- InGaP2 (P3m1, No. 156), (11-20) surface, 8.1 Å film: PBEsol ionization potential 5.47 eV
- MoSSe, sheet: HSE06 ionization potential 5.99 eV